First-principles data

formula & symmetry & system & method & result \\
\hline
cubic AgBr$_{6}$K$_{2}$Sb & Fm-3m, #225 & - & SevenNet-l3i5 (machine-learned potential) & formation energy per atom -1.10 eV atom⁻¹ \\
monoclinic ordered Sn$_{0.25}$Ge$_{0.75}$Te & Pm, #6 & +2% isotropic strain within the (001) plane & rev-vdW-DF2 & cell volume per atom 30.0 Å^3/atom \\